Calculations on TiMoTaO6 in P-31c (+3% uniaxial strain along [11-20], other dimensions held) with SevenNet-0 (machine-learned potential) yield a ΔE vs. the undeformed cell of 9.059 meV atom⁻¹ and a uniaxial tensile stress (negative in compression) of 8.028 GPa.
Calculations on CdHg3Zn3Te7 in R3m, no. 160 (-2.4% biaxial strain parallel to (0001)) with SevenNet-l3i5 (machine-learned potential) yield a ΔE vs. the undeformed cell of 8.868 meV atom⁻¹ and a mean in-plane stress σ_∥ (positive = tensile) of -1.804 GPa.
Calculations on VPd3 in P63/mmc (-0.75% biaxial strain in the (0001) plane) with SevenNet-0 (machine-learned potential) yield a ΔE vs. the undeformed cell of 1.405 meV atom⁻¹ and a mean in-plane stress σ_∥ (positive = tensile) of -2.050 GPa.
With PET-OMat-S (machine-learned potential), we obtain for Mg2SnO4 in C2/m (+0.75% uniaxial strain along [100]) a ΔE vs. the undeformed cell of 0.296 meV atom⁻¹ and a uniaxial tensile stress (negative in compression) of 0.976 GPa.
Calculations on KMgBiI6 in P312, no. 149 (+1% biaxial strain parallel to (0001)) with PET-OMAD-S (machine-learned potential) yield a ΔE vs. the undeformed cell of 0.626 meV atom⁻¹ and a mean in-plane stress σ_∥ (positive = tensile) of 0.248 GPa.
With r2SCAN meta-GGA, we obtain for Cd2HfTiO6 in R3, no. 146 (uniaxial strain ε = +3% along [0001]) a ΔE vs. the undeformed cell of 5.153 meV atom⁻¹ and a uniaxial tensile stress (negative in compression) of 4.680 GPa.
With PET-MAD-S 1.6 (machine-learned potential), we obtain for arsenopyrite-type rhodium diantimonide (+2.4% strain along the [100] axis, no transverse cell relaxation) a ΔE vs. the undeformed cell of 7.231 meV atom⁻¹ and a uniaxial tensile stress (negative in compression) of 4.277 GPa.
With SevenNet-l3i5 (machine-learned potential), we obtain for GaB5P6 in P3m1, no. 156 (+1.5% biaxial strain parallel to (10-10)) a ΔE vs. the undeformed cell of 3.891 meV atom⁻¹ and a mean in-plane stress σ_∥ (positive = tensile) of 2.602 GPa.
With r2SCAN+D3(BJ), we obtain for C6H6BFO2 in P21/c, no. 14 (+2% (010) biaxial strain, out-of-plane dimension fixed) a ΔE vs. the undeformed cell of 0.802 meV atom⁻¹ and a mean in-plane stress σ_∥ (positive = tensile) of 0.636 GPa.
Calculations on SrLaZn2Si2 in P-3m1 (+2.25% biaxial strain in the (0001) plane, other dimensions held) with SevenNet-l3i5 (machine-learned potential) yield a ΔE vs. the undeformed cell of 10.97 meV atom⁻¹ and a mean in-plane stress σ_∥ (positive = tensile) of 3.138 GPa.
With r2SCAN meta-GGA, we obtain for ilmenite-type zinc metagermanate in R-3, no. 148 (strained +2.25% in shear between [0001] and [1-100]) a ΔE vs. the undeformed cell of 0.482 meV atom⁻¹ and a σ_shear of 0.712 GPa.
Calculations on Ga4Al2As3Bi3 in P3m1, no. 156 (strained +3.6% in shear between [11-20] and [0001]) with SevenNet-0 (machine-learned potential) yield a ΔE vs. the undeformed cell of 1.699 meV atom⁻¹ and a σ_shear of 0.531 GPa.